Computed values

Within r2SCAN+rVV10, the reaction Ga(CH3)2* → GaCH3* + CH3* (decomposition of an adsorbed fragment; the group's CH3 moves to a surface In atom that is bonded to its site, and its Ga atom bonds to a surface P atom that is two bonds from its site) at two bonded surface atoms (In-CH3 and P-Ga(CH3)2) on otherwise unpassivated InP(110) surface (slab model with a 1.47 nm² lateral cell) is found to have a Bader charge of the reacting P atom at the transition state of -1.02 e, a Bader charge of the reacting In atom at the transition state of 0.99 e, a Bader charge of the reacting Ga atom at the transition state of 1.11 e and a Bader charge of the reacting C atom at the transition state of -0.49 e.